Computed values

r2SCAN predicts that monoclinic YLi₂AsO₄ (P2/m, #10) has an average of the 6 shortest interatomic distances from the Li site of 2.269 Å.